Simulation summary

gaseous Se(NEtMe)2, name: bis(ethylmethylamido)selenium
functional: ωB97M-V//ωB97X-D3(BJ)
remark: the ion is at best metastable
change in the cation's energy on relaxing from the neutral's geometry: -0.85 eV

gaseous Pt(CO)2(py), name: dicarbonyl(pyridine)platinum
functional: ωB97M-V//ωB97X-D3(BJ)
change in the cation's energy on relaxing from the neutral's geometry: -1.16 eV
change in the anion's energy on relaxing from the neutral's geometry (the anion is in loosely held pieces): -0.45 eV